DFT results

compound & symmetry & functional & result \\
\hline
monoclinic ScBi3O6 & P21/c & r2SCAN meta-GGA & mean Bader charge (Bi) 1.89 e; mean Bader charge (Sc) 2.11 e; mean Bader charge (O) -1.30 e \\
orthorhombic Al8Zn3La3 & Immm & r2SCAN meta-GGA & mean Bader charge (La) 1.25 e; mean Bader charge (Zn) -0.86 e; mean Bader charge (Al) -0.15 e \\
hexagonal V3RbSb5 & P6/mmm & r2SCAN+rVV10 & mean Bader charge (Rb) 0.80 e; mean Bader charge (V) 0.72 e; mean Bader charge (Sb) -0.59 e \\
monoclinic In3Rh2Zr2 & C2/m & r2SCAN meta-GGA & mean Bader charge (Zr) 1.55 e; mean Bader charge (Rh) -1.49 e; mean Bader charge (In) -0.04 e \\
tetragonal AlBaGeF & P4/nmm & r2SCAN meta-GGA & mean Bader charge (Ba) 1.54 e; mean Bader charge (Al) 1.62 e; mean Bader charge (Ge) -2.31 e; mean Bader charge (F) -0.86 e \\
quadruple perovskite TmCu3Fe4O12 & Im-3 & r2SCAN+U & mean Bader charge (Tm) 2.25 e; mean Bader charge (Cu) 1.27 e; mean Bader charge (Fe) 1.93 e; mean Bader charge (O) -1.15 e \\
orthorhombic Ga3TlI4 & Cmmm & r2SCAN+rVV10 & mean Bader charge (Tl) 0.55 e; mean Bader charge (Ga) 0.56 e; mean Bader charge (I) -0.56 e \\
orthorhombic Fe4Nb3B7 & Cmcm & r2SCAN meta-GGA & mean Bader charge (Nb) 1.48 e; mean Bader charge (Fe) 0.18 e; mean Bader charge (B) -0.73 e \\